First-principles data

Q: What does rev-vdW-DF2 give for solid Ni(S2CNEt2)2 (molecular crystal, space group P21/c, 2 formula units per primitive cell)?
A: The ⟨Ni–S⟩ is 2.199 angstrom, the smallest intermolecular S–H separation is 2.83 angstrom, the smallest intermolecular C–H separation is 2.72 angstrom, the closest intermolecular S···S contact is 3.71 angstrom and the smallest intermolecular Ni–C separation is 3.47 angstrom.